First-principles data

When neutral O at an interstitial site (O_i) in Pd3 Se4 Y1 (space group Pm-3n, no. 223) (cell size N_atoms = 32) is calculated with r2SCAN+rVV10 (remark: doubtful: the moment doesn't fit the electron count, so bands are partly filled on this k-mesh), the total magnetization of the cell is 0.606 Bohr magnetons and the maximum spin magnetic moment on a single atom is 0.551 Bohr magnetons.
When a neutral F-site vacancy (V_F) (next to 8 F, 2 La, 1 Na and 1 Sr) in F6 La1 Na1 Sr1 (space group P3, no. 143) (cell size N_atoms = 27) is calculated with TASK, the total magnetization of the cell is 0.999 Bohr magnetons and the maximum spin magnetic moment on a single atom is 0.115 Bohr magnetons.
When Ge substituting for N (site 5 of 7) in In6AlN7 (space group R3m) (14.3% Ge) is calculated with DFT (LDA) (remark: doubtful), the total magnetization of the cell is 0.156 Bohr magnetons and the maximum spin magnetic moment on a single atom is 0.054 Bohr magnetons.
We ran DFT (r2SCAN) on a neutral Ir vacancy in WMoIr3Co3 (space group P-6m2) (24-atom cell) (remark: doubtful) and found that its total magnetization of the cell is 10.17 Bohr magnetons.
We ran DFT (PBEsol) on a neutral Se-site vacancy (V_Se) in H2 Hf1 Se2 (space group P-1, no. 2) (cell size N_atoms = 35) (remark: doubtful: it relaxed to a cell whose proportions differ from the given one's by over 8%) and found that its total magnetization of the cell is 0.322 Bohr magnetons and its maximum spin magnetic moment on a single atom is 0.030 Bohr magnetons.
When Ni substituting for Li (site 2 of 2) in Cs2Li3GaO4 (space group Ibam) (1 in 12) is calculated with DFT (PBEsol), the total magnetization of the cell is 1 Bohr magnetons and the maximum spin magnetic moment on a single atom is 0.855 Bohr magnetons.
We ran BLYP on substitutional P on the O site (P_O) (6-fold site) in O8 Sr6 Zr1 (space group Fm-3m, no. 225) (P doping level: 6.25%) and found that its total magnetization of the cell is 1 Bohr magnetons and its maximum spin magnetic moment on a single atom is 0.671 Bohr magnetons.
When Mo substituting for Ru in RuPd7 (space group Fm-3m) (1 in 4) is calculated with hybrid DFT (HSE06) (remark: doubtful), the total magnetization of the cell is 16.29 Bohr magnetons and the maximum spin magnetic moment on a single atom is 2.889 Bohr magnetons.
When substitutional Se on the N site (Se_N) (site 3 of 3) in La1 Mg2 N4 Nb1 (space group Pmn2_1, no. 31) (1 in every 16 substituted) is calculated with DFT (r2SCAN), the total magnetization of the cell is 1 Bohr magnetons and the maximum spin magnetic moment on a single atom is 0.243 Bohr magnetons.
When a neutral Cu-site vacancy (V_Cu) in Co2 Cu1 Ni1 (space group P3m1, no. 156) (cell size N_atoms = 36) is calculated with DFT (r2SCAN) (remark: doubtful), the total magnetization of the cell is 38.28 Bohr magnetons.
We ran DFT (r2SCAN) on substitutional Er on the La site (Er_La) in tetragonal lanthanum vanadate (space group I4_1/amd, no. 141) (1 in every 6 substituted) and found that its total magnetization of the cell is 3.001 Bohr magnetons and its maximum spin magnetic moment on a single atom is 2.921 Bohr magnetons.
When substitutional In on the Zn site (In_Zn) (site 3 of 4) in S7 Se1 Zn8 (space group P-4m2, no. 115) (In doping level: 6.25%) is calculated with DFT (r2SCAN) (remark: doubtful: the moment doesn't fit the electron count, so bands are partly filled on this k-mesh), the total magnetization of the cell is 0.750 Bohr magnetons and the maximum spin magnetic moment on a single atom is 0.190 Bohr magnetons.